First-principles data

With RPBE ΔSCF on r²SCAN+rVV10 geometries, we obtain for a surface Ru atom (bonded to 9 Ru, and to C of the adsorbate; level with the adsorbate-free surface's top heavy atom; one of 3 alike) beside intact adsorbed aniline on bare Ru(0001) (coverage 0.99 per nm²) (remark: its lab check passed, but had no case like this) a Ru 3d5/2 core-electron binding energy (CEBE) from E_F on a scale anchored to one measured line of 279.75 eV and a Ru 3d5/2 chemical shift referenced to the substrate's own Ru 3d5/2 line of -0.24 eV.